Relaxed structures from a DFT study of the reaction O-H* + Sn(NMe2)4 → O-Sn(NMe2)3* + HNMe2 (first ligand exchange) on hydroxylated monoclinic HfO2(-111), with 2.3 terminal OH, 2.3 bridging OH and 2.3 H2O per nm²

They can include metastable forms and reference structures, such as a clean host or a free molecule. Learned potentials proposed many of the starting structures, and made any amorphous part.

A slab (C8H48Hf36N4O84Sn), relaxed in r2SCAN+rVV10 with the first 54 atoms held:
181
Lattice="11.8704 0 0 -4.9449 11.0328 0 0 0 30" pbc="T T F"
H 5.781 0.335 6.001
H 0.175 4.016 6.002
H 6.436 7.677 6
H 2.74 1.61 6.149
H 3.403 8.965 6.148
O 3.085 2.509 6.249
H 2.27 3.106 6.204
H 9.008 5.277 6.155
H 8.532 6.772 6.205
O 3.746 9.864 6.249
H 2.931 10.46 6.204
O -2.521 6.178 6.25
O 6.57 0.337 6.549
O 7.226 7.679 6.548
O 0.965 4.016 6.55
H 7.351 2.435 6.778
H 1.745 6.111 6.779
H -3.86 9.795 6.774
O 7.866 3.129 7.224
O 2.26 6.805 7.224
O -3.345 10.486 7.223
O 10.631 0.476 7.784
O 5.025 4.154 7.785
O -0.58 7.831 7.784
O 4.208 0.469 7.934
O -1.397 4.146 7.936
O 4.867 7.824 7.936
Hf 9.511 2.274 8.338
Hf 3.906 5.952 8.338
Hf -1.699 9.63 8.337
Hf 3.778 2.548 8.42
Hf -1.828 6.225 8.42
Hf 4.438 9.903 8.42
O 8.237 0.675 8.486
O 2.632 4.353 8.487
O -2.974 8.031 8.483
Hf 6.253 0.118 8.598
O 1.75 1.951 8.561
Hf 0.649 3.796 8.598
O 8.016 5.628 8.565
Hf 6.913 7.473 8.598
O 2.41 9.307 8.561
Hf 0.501 0.396 8.899
Hf 6.766 4.074 8.9
Hf 1.161 7.751 8.899
O 5.815 2.093 9.198
O 0.21 5.771 9.199
O 6.476 9.449 9.198
O -0.583 2.231 9.48
O 5.682 5.909 9.48
O 0.077 9.586 9.479
O 8.479 3.11 9.806
O 2.873 6.789 9.806
O -2.731 10.466 9.805
O 3.738 2.857 10.46
O -1.86 6.539 10.469
O 4.402 10.205 10.457
O 6.62 0.16 10.834
O 1.019 3.859 10.848
O 7.284 7.516 10.845
O 0.205 0.291 11.024
O 6.468 3.973 11.021
O 0.869 7.645 11.028
Hf 5.461 1.994 11.356
Hf -0.158 5.68 11.383
Hf 6.129 9.347 11.357
O 4.206 0.414 11.596
Hf -0.263 2.301 11.61
O -1.407 4.088 11.571
Hf 6.005 5.974 11.61
O 4.861 7.773 11.597
Hf 0.398 9.647 11.617
O 9.654 1.681 11.827
Hf 8.509 3.485 11.809
O 4.034 5.371 11.824
Hf 2.906 7.172 11.811
O -1.557 9.035 11.829
Hf -2.7 10.843 11.807
Hf 8.392 0.101 12.035
Hf 2.789 3.782 12.046
Hf -2.795 7.442 12.07
O 1.768 1.817 12.383
O 8.037 5.482 12.398
O 2.433 9.164 12.402
O 7.228 1.935 12.565
O 1.617 5.63 12.625
O -3.971 9.284 12.575
O 4.506 2.923 12.935
O 5.165 10.268 12.937
O -1.096 6.552 12.987
O -0.221 2.722 13.615
O 6.027 6.348 13.613
O 0.423 10.003 13.626
O 8.838 3.529 13.921
O -2.379 10.926 13.918
O 3.204 7.246 13.958
O 8.041 0.005 14.189
O 2.436 3.694 14.209
O -3.161 7.354 14.231
Hf 1.482 1.716 14.516
Hf 7.754 5.378 14.521
Hf 2.136 9.08 14.542
O 0.228 0.145 14.798
Hf 7.596 1.983 14.796
Hf 1.961 5.672 14.791
Hf -3.604 9.343 14.776
O 5.613 1.436 14.889
O 6.504 3.829 14.871
O 6.272 8.79 14.909
Hf 4.486 3.228 14.97
O 0.889 7.519 14.993
Hf 5.131 10.589 14.96
Hf -1.267 3.493 15.101
O 0.053 5.105 15.105
Hf -1.133 6.948 15.118
Hf 5.015 7.202 15.076
Hf -0.614 10.879 15.082
O 4.085 5.3 15.426
O -1.563 9.04 15.432
O 9.635 1.628 15.471
O 3.207 1.621 15.626
O 9.463 5.227 15.636
O 3.886 8.997 15.657
O 0.334 2.546 16.175
O 6.687 6.387 16.169
O 1.077 10.106 16.181
H 7.2 7.127 16.545
H 1.578 10.853 16.561
H 3.152 5.413 16.827
O -3.898 9.078 16.833
O 7.287 1.741 16.852
H 0.765 3.023 16.937
O 2.199 5.609 16.997
H 11.234 0.553 17.086
O 5.894 10.7 17.14
O 4.998 3.124 17.158
O -1.124 6.905 17.208
H 6.68 10.075 17.191
H 8.113 1.698 17.343
H 5.904 2.733 17.268
H -3.066 8.979 17.309
H -1.704 6.166 17.424
H 4.849 3.941 17.71
H 2.168 8.012 17.791
H 4.309 7.017 18.035
H 0.139 6.788 18.143
H 1.419 1.31 18.315
H 2.9 2.255 18.37
H 0.81 8.957 18.379
N 1.128 3.361 18.644
H 5.855 6.34 18.553
H -0.72 2.373 18.685
C 1.526 8.18 18.651
C 1.916 2.142 18.832
C 4.797 6.43 18.819
H -0.814 4.122 18.915
N 4.192 5.098 18.922
N 0.795 6.934 18.979
Sn 2.082 5.146 19.065
C -0.228 3.23 19.163
H 2.122 8.509 19.504
H 5.879 4.254 19.841
H 4.727 7.006 19.754
H -0.881 7.901 19.774
H 2.041 1.848 19.883
C 4.804 4.37 20.033
H 4.373 3.371 20.119
C -0.143 7.163 20.096
H -0.287 3.078 20.25
H -0.646 6.234 20.356
H 4.695 4.878 21
H 0.383 7.526 20.976
N 1.914 5.192 21.145
H 2.587 7.187 21.234
H 1.492 3.155 21.41
C 2.481 6.305 21.87
C 1.904 4.001 21.957
H 2.907 3.709 22.317
H 3.48 6.087 22.287
H 1.843 6.591 22.723
H 1.277 4.147 22.851

A slab (C8H48Hf36N4O84Sn), relaxed in r2SCAN+rVV10 with the first 54 atoms held:
181
Lattice="11.8704 0 0 -4.9449 11.0328 0 0 0 30" pbc="T T F"
H 5.781 0.335 6.001
H 0.175 4.016 6.002
H 6.436 7.677 6
H 2.74 1.61 6.149
H 3.403 8.965 6.148
O 3.085 2.509 6.249
H 2.27 3.106 6.204
H 9.008 5.277 6.155
H 8.532 6.772 6.205
O 3.746 9.864 6.249
H 2.931 10.46 6.204
O -2.521 6.178 6.25
O 6.57 0.337 6.549
O 7.226 7.679 6.548
O 0.965 4.016 6.55
H 7.351 2.435 6.778
H 1.745 6.111 6.779
H -3.86 9.795 6.774
O 7.866 3.129 7.224
O 2.26 6.805 7.224
O -3.345 10.486 7.223
O 10.631 0.476 7.784
O 5.025 4.154 7.785
O -0.58 7.831 7.784
O 4.208 0.469 7.934
O -1.397 4.146 7.936
O 4.867 7.824 7.936
Hf 9.511 2.274 8.338
Hf 3.906 5.952 8.338
Hf -1.699 9.63 8.337
Hf 3.778 2.548 8.42
Hf -1.828 6.225 8.42
Hf 4.438 9.903 8.42
O 8.237 0.675 8.486
O 2.632 4.353 8.487
O -2.974 8.031 8.483
Hf 6.253 0.118 8.598
O 1.75 1.951 8.561
Hf 0.649 3.796 8.598
O 8.016 5.628 8.565
Hf 6.913 7.473 8.598
O 2.41 9.307 8.561
Hf 0.501 0.396 8.899
Hf 6.766 4.074 8.9
Hf 1.161 7.751 8.899
O 5.815 2.093 9.198
O 0.21 5.771 9.199
O 6.476 9.449 9.198
O -0.583 2.231 9.48
O 5.682 5.909 9.48
O 0.077 9.586 9.479
O 8.479 3.11 9.806
O 2.873 6.789 9.806
O -2.731 10.466 9.805
O 3.737 2.855 10.46
O -1.858 6.536 10.465
O 4.399 10.209 10.456
O 6.618 0.159 10.835
O 1.019 3.855 10.842
O 7.284 7.515 10.84
O 0.203 0.293 11.022
O 6.47 3.973 11.022
O 0.868 7.644 11.026
Hf 5.459 1.995 11.359
Hf -0.144 5.672 11.366
Hf 6.122 9.349 11.357
O 4.204 0.413 11.598
Hf -0.264 2.301 11.612
O -1.405 4.092 11.571
Hf 6.003 5.972 11.613
O 4.862 7.771 11.594
Hf 0.396 9.647 11.617
O 9.655 1.683 11.832
Hf 8.511 3.486 11.812
O 4.038 5.368 11.824
Hf 2.905 7.167 11.814
O -1.56 9.033 11.824
Hf -2.703 10.845 11.809
Hf 8.389 0.103 12.038
Hf 2.79 3.781 12.05
Hf -2.809 7.449 12.05
O 1.763 1.816 12.389
O 8.043 5.483 12.396
O 2.431 9.162 12.4
O 7.231 1.937 12.565
O 1.619 5.622 12.613
O -3.976 9.286 12.568
O 4.507 2.919 12.936
O 5.159 10.267 12.934
O -1.086 6.561 12.972
O -0.224 2.739 13.617
O 6.04 6.353 13.613
O 0.417 9.998 13.627
O 8.84 3.542 13.937
O -2.378 10.909 13.92
O 3.218 7.24 13.954
O 8.035 0.004 14.191
O 2.438 3.695 14.208
O -3.154 7.364 14.205
Hf 1.475 1.72 14.525
Hf 7.753 5.381 14.523
Hf 2.138 9.07 14.538
O 0.224 0.145 14.785
Hf 7.596 1.982 14.809
Hf 1.983 5.666 14.815
Hf -3.61 9.343 14.779
O 5.615 1.425 14.898
O 6.506 3.827 14.865
O 0.894 7.506 14.927
O 6.274 8.79 14.906
Hf 4.487 3.229 14.979
Hf -1.131 6.9 15.023
Hf 5.126 10.589 14.96
Hf -1.261 3.493 15.113
O 0.051 5.118 15.112
Hf 5.017 7.2 15.081
Hf -0.616 10.879 15.08
O 4.102 5.3 15.408
O 9.637 1.628 15.462
O -1.574 9.025 15.474
O 3.205 1.613 15.618
O 9.492 5.281 15.625
O 3.886 8.992 15.65
O 0.339 2.557 16.16
O 6.691 6.381 16.166
O 1.048 10.06 16.193
H 7.205 7.097 16.58
H 1.556 10.783 16.605
O -3.94 9.128 16.841
O 7.294 1.754 16.856
H 3.133 5.354 16.872
H 0.744 2.99 16.985
O 2.176 5.527 16.976
H 11.189 0.565 17.096
O 4.98 3.128 17.145
O 5.86 10.706 17.129
O -0.875 7.18 17.206
H -0.78 8.144 17.172
H 6.655 10.085 17.182
H 5.882 2.747 17.288
H 8.111 1.711 17.361
H -3.147 9.099 17.382
H 4.752 3.905 17.752
H -0.138 6.845 17.909
H 2.15 7.92 17.931
H 4.268 6.9 18.061
H 1.392 1.213 18.246
H 2.863 2.177 18.31
N 1.08 3.26 18.59
H 5.808 6.196 18.567
H -0.757 2.243 18.676
H 0.839 8.843 18.651
C 1.881 2.046 18.77
C 4.752 6.297 18.836
C 1.541 8.02 18.829
H -0.87 3.998 18.869
N 4.128 4.972 18.926
C -0.272 3.118 19.128
Sn 2.008 5.048 19.109
N 0.798 6.776 19.081
H 2.18 8.314 19.671
H 2.009 1.746 19.817
H 5.815 4.105 19.828
H 4.69 6.862 19.777
H -0.9 7.684 19.9
C 4.743 4.227 20.029
H 4.303 3.231 20.107
H -0.311 2.99 20.217
C -0.131 6.961 20.199
H -0.62 6.021 20.451
H 4.64 4.726 20.999
H 0.354 7.34 21.103
N 1.898 4.9 21.191
H 1.46 2.858 21.402
H 2.53 6.901 21.365
C 1.893 3.684 21.963
C 2.43 5.994 21.967
H 2.9 3.371 22.295
H 3.425 5.778 22.394
H 1.774 6.239 22.819
H 1.286 3.807 22.875

A slab (C8H48Hf36N4O84Sn), relaxed in r2SCAN+rVV10 with the first 54 atoms held:
181
Lattice="11.8704 0 0 -4.9449 11.0328 0 0 0 30" pbc="T T F"
H 5.781 0.335 6.001
H 0.175 4.016 6.002
H 6.436 7.677 6
H 2.74 1.61 6.149
H 3.403 8.965 6.148
O 3.085 2.509 6.249
H 2.27 3.106 6.204
H 9.008 5.277 6.155
H 8.532 6.772 6.205
O 3.746 9.864 6.249
H 2.931 10.46 6.204
O -2.521 6.178 6.25
O 6.57 0.337 6.549
O 7.226 7.679 6.548
O 0.965 4.016 6.55
H 7.351 2.435 6.778
H 1.745 6.111 6.779
H -3.86 9.795 6.774
O 7.866 3.129 7.224
O 2.26 6.805 7.224
O -3.345 10.486 7.223
O 10.631 0.476 7.784
O 5.025 4.154 7.785
O -0.58 7.831 7.784
O 4.208 0.469 7.934
O -1.397 4.146 7.936
O 4.867 7.824 7.936
Hf 9.511 2.274 8.338
Hf 3.906 5.952 8.338
Hf -1.699 9.63 8.337
Hf 3.778 2.548 8.42
Hf -1.828 6.225 8.42
Hf 4.438 9.903 8.42
O 8.237 0.675 8.486
O 2.632 4.353 8.487
O -2.974 8.031 8.483
Hf 6.253 0.118 8.598
O 1.75 1.951 8.561
Hf 0.649 3.796 8.598
O 8.016 5.628 8.565
Hf 6.913 7.473 8.598
O 2.41 9.307 8.561
Hf 0.501 0.396 8.899
Hf 6.766 4.074 8.9
Hf 1.161 7.751 8.899
O 5.815 2.093 9.198
O 0.21 5.771 9.199
O 6.476 9.449 9.198
O -0.583 2.231 9.48
O 5.682 5.909 9.48
O 0.077 9.586 9.479
O 8.479 3.11 9.806
O 2.873 6.789 9.806
O -2.731 10.466 9.805
O 3.74 2.859 10.463
O -1.861 6.536 10.46
O 4.403 10.212 10.454
O 6.619 0.169 10.837
O 1.017 3.846 10.839
O 7.283 7.514 10.84
O 0.205 0.296 11.022
O 6.471 3.974 11.022
O 0.862 7.646 11.023
Hf 5.457 2 11.362
Hf -0.139 5.67 11.36
Hf 6.124 9.347 11.355
O 4.2 0.416 11.584
Hf -0.263 2.3 11.618
O -1.403 4.089 11.57
Hf 5.999 5.973 11.626
O 4.866 7.769 11.59
Hf 0.397 9.648 11.614
O 9.656 1.687 11.841
Hf 8.513 3.495 11.812
O 4.042 5.366 11.824
Hf 2.904 7.167 11.809
O -1.558 9.033 11.84
Hf -2.702 10.846 11.806
Hf 8.392 0.104 12.03
Hf -2.815 7.447 12.042
Hf 2.788 3.786 12.053
O 1.765 1.815 12.39
O 8.029 5.485 12.405
O 2.437 9.166 12.381
O 7.237 1.949 12.573
O 1.629 5.619 12.578
O -3.975 9.291 12.566
O 4.511 2.926 12.948
O 5.163 10.26 12.93
O -1.119 6.531 12.955
O -0.219 2.733 13.633
O 6.022 6.338 13.643
O 0.438 10.049 13.608
O 8.85 3.565 13.946
O 3.251 7.246 13.94
O -2.369 10.925 13.927
O 8.043 0.002 14.173
O 2.429 3.692 14.209
O -3.167 7.365 14.198
Hf 1.488 1.719 14.52
Hf 7.752 5.39 14.542
Hf 2.145 9.066 14.51
O 0.855 7.529 14.664
O 0.226 0.142 14.758
Hf 7.6 1.973 14.785
Hf 2.017 5.694 14.806
Hf -3.614 9.342 14.776
O 5.619 1.413 14.883
O 6.52 3.818 14.908
O 6.277 8.778 14.939
Hf 4.489 3.246 14.991
Hf -1.12 6.922 14.979
Hf 5.129 10.583 14.952
Hf -1.257 3.515 15.117
O 0.059 5.115 15.099
Hf 4.995 7.182 15.124
Hf -0.606 10.879 15.065
O 4.056 5.274 15.435
O 9.626 1.639 15.465
O -1.573 9.007 15.452
O 3.889 9.004 15.637
O 3.21 1.632 15.651
O -2.373 5.316 15.652
O 0.328 2.509 16.184
O 6.678 6.368 16.202
O 1.027 10.002 16.194
H 7.194 7.077 16.62
H 1.562 10.71 16.602
O 7.287 1.59 16.837
O 1.956 6.297 16.781
O -3.888 9.21 16.853
H 11.216 0.614 17.019
H 0.647 2.747 17.091
O 5.137 3.061 17.132
H 0.613 6.852 17.08
O -0.355 7.229 17.104
H -0.227 8.19 17.086
O 5.89 10.757 17.118
H 5.988 2.528 17.16
H 6.691 10.146 17.177
H 8.112 1.59 17.331
H -3.064 9.176 17.346
H 2.455 5.849 17.49
H 4.501 2.652 17.781
H -1.148 4.062 18.008
H 2.24 0.935 18.058
H 0.279 5.098 18.086
H 3.843 0.206 18.184
C -0.277 4.335 18.625
H 4.944 4.79 18.58
H 4.631 6.519 18.632
C 3.077 0.771 18.737
N 0.556 3.155 18.846
H 10.792 1.837 18.883
N 3.647 2.044 19.168
C 4.461 5.574 19.164
N 3.017 5.35 19.253
H 2.509 7.379 19.268
H 5.605 1.33 19.407
C -0.219 2.105 19.508
H 2.752 0.136 19.574
H 0.379 1.202 19.647
H -0.687 4.764 19.552
Sn 2.353 3.503 19.805
C 2.353 6.489 19.888
C 4.839 1.849 19.996
H 1.275 6.327 19.955
H 4.943 5.664 20.149
H 5.251 2.812 20.302
H -0.61 2.417 20.489
H 4.646 1.255 20.898
H 2.743 6.706 20.893
H 2.574 1.2 21.706
N 2.19 3.265 21.83
H 1.539 5.227 22.219
C 2.039 1.914 22.335
H 0.987 1.588 22.394
H 0.334 3.985 22.614
C 1.413 4.215 22.603
H 2.46 1.84 23.347
H 1.752 4.216 23.648

A slab (C8H48Hf36N4O84Sn), relaxed in r2SCAN+rVV10 with the first 54 atoms held:
181
Lattice="11.8704 0 0 -4.9449 11.0328 0 0 0 30" pbc="T T F"
H 5.781 0.335 6.001
H 0.175 4.016 6.002
H 6.436 7.677 6
H 2.74 1.61 6.149
H 3.403 8.965 6.148
O 3.085 2.509 6.249
H 2.27 3.106 6.204
H 9.008 5.277 6.155
O -2.521 6.178 6.25
H 8.532 6.772 6.204
O 3.746 9.864 6.249
H 2.93 10.46 6.204
O 6.57 0.337 6.549
O 7.226 7.679 6.548
O 0.964 4.016 6.55
H 7.351 2.435 6.778
H 1.745 6.111 6.779
H -3.86 9.795 6.774
O 7.866 3.129 7.224
O 2.26 6.805 7.224
O -3.345 10.486 7.223
O 10.631 0.476 7.784
O 5.026 4.154 7.785
O -0.58 7.831 7.784
O 4.208 0.469 7.934
O -1.398 4.146 7.936
O 4.867 7.824 7.936
Hf 9.511 2.274 8.338
Hf 3.906 5.952 8.338
Hf -1.699 9.63 8.337
Hf 3.778 2.548 8.42
Hf -1.828 6.225 8.42
Hf 4.438 9.903 8.42
O 8.237 0.675 8.486
O 2.632 4.353 8.487
O -2.974 8.031 8.483
Hf 6.253 0.118 8.598
O 1.75 1.951 8.561
Hf 0.649 3.796 8.598
O 8.016 5.628 8.565
Hf 6.913 7.473 8.598
O 2.41 9.307 8.561
Hf 0.501 0.396 8.9
Hf 6.766 4.074 8.9
Hf 1.161 7.751 8.899
O 5.815 2.093 9.198
O 0.21 5.771 9.199
O 6.476 9.449 9.198
O -0.583 2.231 9.48
O 5.682 5.909 9.48
O 0.077 9.586 9.479
O 8.479 3.11 9.806
O 2.873 6.789 9.806
O -2.731 10.466 9.805
O 3.738 2.834 10.455
O -1.866 6.526 10.464
O 4.396 10.198 10.459
O 6.612 0.159 10.841
O 1.014 3.835 10.84
O 7.28 7.523 10.842
O 0.205 0.286 11.02
O 6.469 3.967 11.02
O 0.865 7.655 11.027
Hf 5.467 1.986 11.351
Hf -0.149 5.676 11.366
Hf 6.124 9.352 11.36
O 4.208 0.41 11.622
Hf -0.264 2.285 11.611
O -1.395 4.09 11.613
Hf 6 5.969 11.608
O 4.862 7.775 11.601
Hf 0.386 9.657 11.666
O 9.642 1.684 11.795
Hf 8.51 3.481 11.805
O 4.038 5.361 11.808
Hf 2.9 7.174 11.799
O -1.565 9.036 11.817
Hf -2.693 10.831 11.821
Hf 8.39 0.105 12.034
Hf 2.79 3.774 12.022
Hf -2.814 7.455 12.047
O 1.775 1.785 12.394
O 8.047 5.48 12.382
O 2.414 9.174 12.404
O 7.229 1.931 12.568
O 1.629 5.621 12.564
O -3.971 9.297 12.585
O 4.52 2.91 12.93
O 5.175 10.305 12.928
O -1.081 6.617 12.955
O -0.253 2.597 13.623
O 6.025 6.325 13.603
O 0.37 9.981 13.709
O 8.844 3.527 13.927
O 3.209 7.232 13.918
O -2.359 10.887 14.003
O 2.432 3.668 14.142
O 8.031 0.004 14.19
O -3.174 7.341 14.187
Hf 1.48 1.69 14.517
Hf 7.752 5.377 14.495
Hf 2.116 9.056 14.523
O 6.496 3.821 14.747
Hf 7.599 1.973 14.792
O 0.005 5.061 14.849
Hf 1.987 5.627 14.755
O 6.247 8.762 14.814
Hf -3.619 9.297 14.814
O 0.25 0.121 14.929
Hf 4.483 3.243 14.936
O 5.615 1.418 15.026
Hf -1.124 6.888 15.009
Hf 4.978 7.191 15.049
O 0.915 7.471 14.954
Hf 5.126 10.571 14.959
Hf -1.268 3.483 15.083
Hf -0.645 10.857 15.286
O 4.022 5.316 15.423
O 9.649 1.601 15.469
O -1.588 8.923 15.546
O 3.224 1.693 15.624
O 9.474 5.277 15.618
O 3.88 8.979 15.628
O 0.398 2.662 16.186
O 6.611 6.319 16.18
O 1.153 10.042 16.208
H 0.927 3.411 16.546
H 1.673 10.787 16.544
H 7.111 7.072 16.565
O 1.709 5.062 16.777
O 7.78 8.887 16.803
O 7.389 2.003 16.867
H 5.628 4.533 16.978
O 5.313 3.62 17.097
H 0.324 5.87 17.078
O -0.461 6.488 17.128
H 6.557 9.846 17.146
H 11.15 0.348 17.243
H 6.146 3.059 17.156
O 5.784 10.513 17.165
H 8.234 1.997 17.324
H 2.532 5.042 17.275
H -3.436 8.758 17.526
H 2.366 1.484 17.636
H -3.267 10.887 17.74
H -0.133 7.181 17.779
H 4.6 1.89 17.93
H 1.864 9.054 17.929
N -1.148 10.989 17.888
C 2.444 0.521 18.139
H 5.787 0.626 18.283
H 2.316 7.401 18.334
C 4.755 0.944 18.437
H -2.081 6.484 18.594
H 8.04 6.612 18.742
C 1.843 8.313 18.723
N 0.467 7.997 19.102
H 2.262 0.691 19.21
C -2.878 6.925 19.19
N -2.815 8.385 19.179
Sn -1.03 9.382 19.257
H 4.595 1.12 19.509
H 7.006 8.531 19.555
H 2.443 8.659 19.575
H 0.907 6.085 19.836
H -3.976 10.014 19.872
C -3.924 8.929 19.956
H -2.846 6.511 20.209
C 0.444 7.016 20.187
H -0.577 6.787 20.493
H -3.87 8.661 21.021
H 1.288 9.758 21.046
H 0.998 7.361 21.07
N -0.779 10.139 21.143
H 5.837 0.421 21.372
H -2.741 10.807 21.52
H 3.422 1.064 21.58
C 0.583 10.413 21.56
C 3.232 -0.001 21.799
H 0.687 10.233 22.639
H -1.634 10.912 22.888

A slab (C6H41Hf36N3O84Sn), relaxed in r2SCAN+rVV10 with the first 54 atoms held:
171
Lattice="11.8704 0 0 -4.9449 11.0328 0 0 0 30" pbc="T T F"
H 5.781 0.335 6.001
H 0.175 4.016 6.002
H 6.436 7.677 6
H 2.74 1.61 6.149
H 3.403 8.965 6.148
O 3.085 2.509 6.249
H 2.27 3.106 6.204
H 9.008 5.277 6.155
H 8.532 6.772 6.204
O 3.746 9.864 6.249
H 2.931 10.46 6.204
O -2.521 6.178 6.25
O 6.57 0.337 6.549
O 7.226 7.679 6.548
O 0.965 4.016 6.55
H 7.351 2.435 6.778
H 1.745 6.111 6.779
H -3.86 9.795 6.774
O 7.866 3.129 7.224
O 2.26 6.805 7.224
O -3.345 10.486 7.223
O 10.631 0.476 7.784
O 5.025 4.154 7.785
O -0.58 7.831 7.784
O 4.208 0.469 7.934
O -1.397 4.146 7.936
O 4.867 7.824 7.936
Hf 9.511 2.274 8.338
Hf 3.906 5.952 8.338
Hf -1.699 9.63 8.337
Hf 3.778 2.548 8.42
Hf -1.828 6.225 8.42
Hf 4.438 9.903 8.42
O 8.237 0.675 8.486
O 2.632 4.353 8.487
O -2.974 8.031 8.483
Hf 6.253 0.118 8.598
O 1.75 1.951 8.561
Hf 0.649 3.796 8.598
O 8.016 5.628 8.565
Hf 6.913 7.473 8.598
O 2.41 9.307 8.561
Hf 0.501 0.396 8.899
Hf 6.766 4.074 8.9
Hf 1.161 7.751 8.899
O 5.815 2.093 9.198
O 0.21 5.771 9.199
O 6.476 9.449 9.198
O -0.583 2.231 9.48
O 5.682 5.909 9.48
O 0.077 9.586 9.479
O 8.479 3.11 9.806
O 2.873 6.789 9.806
O -2.731 10.466 9.805
O 4.402 10.214 10.449
O 3.737 2.86 10.46
O -1.854 6.534 10.458
O 6.618 0.161 10.829
O 1.019 3.859 10.848
O 7.283 7.513 10.837
O 0.203 0.307 11.026
O 6.467 3.971 11.021
O 0.866 7.639 11.026
Hf 5.46 1.997 11.35
Hf -0.14 5.671 11.364
Hf 6.126 9.351 11.35
O 4.204 0.418 11.587
O -1.405 4.087 11.565
Hf 5.994 5.971 11.606
O 4.859 7.769 11.576
Hf 0.396 9.648 11.612
Hf -0.266 2.315 11.663
Hf 8.523 3.482 11.815
O 4.031 5.368 11.821
Hf 2.903 7.166 11.811
O -1.556 9.038 11.832
Hf -2.706 10.861 11.806
O 9.662 1.679 11.859
Hf 8.391 0.092 12.022
Hf 2.783 3.781 12.05
Hf -2.807 7.457 12.027
O 1.762 1.83 12.39
O 8.041 5.48 12.376
O 2.433 9.159 12.385
O -3.974 9.303 12.541
O 7.234 1.933 12.556
O 1.617 5.614 12.637
O 4.51 2.931 12.935
O 5.15 10.243 12.923
O -1.086 6.534 12.959
O 6.02 6.347 13.612
O 0.431 10.028 13.61
O -0.201 2.798 13.689
O 3.246 7.243 13.946
O -2.368 10.929 13.921
O 8.85 3.525 13.954
O 2.454 3.704 14.223
O -3.181 7.399 14.151
O 3.089 11.025 14.164
Hf 1.472 1.724 14.536
Hf 7.763 5.388 14.47
Hf 2.138 9.069 14.523
O 0.212 0.134 14.7
Hf 7.608 1.965 14.752
O 6.519 3.832 14.826
Hf 2.045 5.677 14.824
O 0.87 7.492 14.755
Hf -3.621 9.354 14.751
O 5.617 1.432 14.859
O 6.277 8.777 14.912
Hf 5.126 10.585 14.947
Hf 4.498 3.224 14.96
Hf -1.137 7.017 14.981
Hf 5.012 7.203 15.092
Hf -0.603 10.888 15.07
Hf -1.296 3.481 15.279
O -2.321 5.36 15.43
O -1.571 9.021 15.417
O 9.62 1.603 15.456
O 0.173 5.059 15.528
O 4.044 5.315 15.48
O 3.247 1.628 15.627
O 3.888 8.996 15.632
O 0.389 2.394 16.199
O 6.682 6.336 16.178
O 1.044 10.031 16.17
H 7.189 7.055 16.596
H 1.563 10.739 16.597
O 7.259 1.609 16.796
O -3.897 9.123 16.812
H 2.917 3.808 17.048
O 1.968 6.177 16.957
H 11.239 0.558 17.063
H 6.094 2.609 17.134
H 0.782 2.738 17.07
O 5.318 3.264 17.112
O -0.86 6.97 17.104
O 5.901 10.701 17.086
H 5.722 4.143 17.158
H 6.688 10.075 17.152
H 8.05 1.57 17.341
H -3.09 9.105 17.335
H 2.782 5.986 17.433
H -0.452 7.776 17.441
N -1.568 3.949 17.645
H 9.034 5.659 17.617
H 8.186 4.112 17.748
Sn 0.199 5.271 17.811
C 2.758 3.529 18.085
C 9.079 4.671 18.058
H 9.506 2.071 18.188
H 3.141 2.512 18.206
H -0.622 2.179 18.359
N 1.354 3.593 18.41
C 10.327 2.735 18.475
H 3.389 4.186 18.708
H 9.043 4.762 19.151
H 10.193 2.967 19.537
H -1.795 6.942 19.595
N 0.138 6.12 19.695
H -0.513 8.162 19.721
H 1.21 2.049 19.85
C 1.18 3.146 19.793
H 2.174 5.671 19.97
C -0.821 7.146 20.038
H 1.821 7.408 19.968
H 0.245 3.496 20.221
C 1.435 6.418 20.268
H 1.986 3.526 20.435
H -0.95 7.19 21.128
H 1.388 6.407 21.366
